Ca$_{2}$CuAl$_{7}$ in P4mm by r2SCAN+SOC -> energy of formation -0.3 eV per atom